First-principles data

Crystal  Space group  System  Functional  Remark  Result  observed
BrIMg  P3m1  +1.6% [11-20] uniaxial strain  PBE+D3(BJ)  -  lowest ω_opt(Γ) (< 0 if imaginary) 77.27 cm^-1  -
thallium(I) iodide  -  nanosheet, isotropic in-plane strain of +4.5%  PBE0@PBE  -  theoretical direct gap Eg,dir 4.415 eV  -
CdNiSeTe  Cm  -  r2SCAN meta-GGA  -  formation enthalpy -0.3 eV per atom  -
Cd3Hg3S5Se  P3m1  -  PET-OMAD-S (machine-learned potential)  -  volume 26 A^3/atom  -
α-quartz SiO2  P3221  -  LAK  -  CBM effective mass 0.49 m_0  SiO2 (amorphous): electron mass = 0.5 m_e (film, tunnelling effective mass, thermally grown thin oxide, Fowler-Nordheim tunnelling)
yttrium nitride  P-6m2  -  WC  doubtful: it includes the strain energy of another functional's geometry  total energy with respect to the NaCl-type structure 474.6 meV per atom  -
SnSi3O8  C2/m  +0.5% biaxial strain in the (100) plane  DFT (PBE)  -  CBM effective mass 0.34 m_0  -
Pb2SSe  P4/mmm  -  rSCAN  -  volume 28 A^3/atom  -
C2GeTi3 MAX phase  -  -  DFT (PBE)  -  unit-cell edge length a 3.097 Å; c-axis length 17.91 Å; crystal density 5.366 g cm⁻³; ⟨dNN⟩ 2.222 Å; shortest C–neighbor distance in the first coordination shell 2.091 Å; longest C–X distance (X = first-shell neighbor) 2.200 Å  a = 3.08, c = 17.76 Å (MAX phase), density = 5.55 g/cm³
Sr2AlNbO6  P4/mmm  -  DFT-LDA  -  volume 12 A^3/atom  -
MoW  Cmmm  (100)-plane biaxial strain: +2%  EAM (force field)  without LO-TO splitting  highest Γ-point phonon frequency 250 cm^-1  -
anti-CdI2-type silver(I) oxide  -  -1% [11-20] uniaxial strain  DFT (PBE)  -  mean lateral strain ε_lat 0.364 %  -
MoW7  C2/m  +0.8% [010] uniaxial strain  DFT (PBE)  -  density of states N(E) averaged over approximately EF ± 0.2 eV 0.481 states/eV per atom; strain energy 1.091 meV per atom; uniaxial stress (+ tensile, − compressive) 2.821 GPa  -
CdTe3Zn2  C222  -  PET-OMat-S (machine-learned potential)  -  formation enthalpy -0.3 eV per atom  -
AsGaIn2Sb2  P3m1  -  rSCAN  -  formation enthalpy -0.3 eV per atom  -
marcasite iron ditelluride  Pnnm  -  r2SCAN meta-GGA  -  bulk modulus K 98 GPa  -
As3Ga5P2  R3m  (0001)-plane biaxial strain: -1.5%  DFT (PBEsol)  -  out-of-plane strain ε⊥ for the (0001) orientation 0.702 %  -
ZrCu2Al  Fm-3m  on the lattice of ZrCu2Cd  DFT (PBE)  -  density of states N(E) averaged over approximately EF ± 0.2 eV 0.346 states/eV per atom; average Fermi velocity 6.700 10⁵ m/s; shear modulus (VRH average) 35.83 GPa; Young's modulus (Voigt–Reuss–Hill average) 95.14 GPa; C11 123.6 GPa; C12 76.36 GPa  -
BiSSbTe2  R3m  -  PBEsol+D3(BJ)  doubtful: the gap is so narrow that the bands may be inverted  CBM effective mass 0.26 m_0  -
N5NbTi4  C2/m  -  SevenNet-l3i5 (machine-learned potential)  -  shear modulus (VRH average) 132.2 GPa; Young's modulus (Voigt–Reuss–Hill average) 346.9 GPa; Poisson's ratio (Hill) 0.312; isotropic aggregate VP 9.013 km/s; speed of sound (shear waves, polycrystal) 4.707 km/s; ΘD (elastic) 731.0 K  -
Ca2CuO6Os  Fm-3m  -  DFT (PBE)  -  crystal density 5.865 g cm⁻³; ⟨dNN⟩ 2.102 Å; unit-cell edge length a 7.867 Å; average distance from the Cu site to its 6 nearest neighbors 2.013 Å  -
strontium manganite  P6_3/mmc  using the BaMnO3 cell parameters  DFT (PBE)  -  max. atomic spin moment ms 2.477 μ_B  unstrained SrMnO3 (cubic, Pm-3m): ordered moment = 2.6 μB (for Mn, 77 K)
Cd3SiS  P3m1  -  MACE-MPA-0 (machine-learned potential)  doubtful: it relaxed to a cell whose proportions differ from the given one's by over 8%  C11 48.35 GPa; C12 37.19 GPa; C13 45.14 GPa; C33 68.74 GPa; C44 1.64 GPa  -
Mg3O4Zn  R-3m  -  DFT (PBE)  -  volume 10 A^3/atom  -
Ga2InN7Sc2Y2  Imm2  (010)-plane biaxial strain: -1%  DFT (PBEsol)  doubtful  CBM effective mass 0.71 m_0  -
BiGe2Sb3Te8  R3m  (0001)-plane biaxial strain: -0.75%  rev-vdW-DF2  -  out-of-plane strain ε⊥ for the (0001) orientation 0.805 %  -
GeO2Sn  P4mm  -  rev-vdW-DF2  -  mh* (harmonic average over directions) 1.186 m_0  -
MgO5Sn2  Cmcm  -  DFT (PBEsol)  doubtful  mh* (harmonic average over directions) 1.701 m_0  -
AlGa2N4Sc  Cm  -  DFT (PBE)  -  theoretical direct gap Eg,dir 2.561 eV  -
Mo5RuAl2  P-4m2  -  DFT (PBEsol)  doubtful  density of states N(E) averaged over approximately EF ± 0.2 eV 0.592 states/eV per atom  -
Fe6Ge3LiSi  R3m  uniaxial [0001] strain of -3.6%, laterally clamped  DFT (PBEsol)  -  density of states N(E) averaged over approximately EF ± 0.4 eV 0.781 states/eV per atom; spin polarization near EF -50.32 %; max. atomic spin moment ms 1.628 μ_B  -
hcp iridium  -  (0001)-plane biaxial strain: -1%  GFN1-xTB (tight binding)  -  strain energy 3.308 meV per atom; average in-plane normal stress (+ tensile, − compressive) -3.069 GPa  -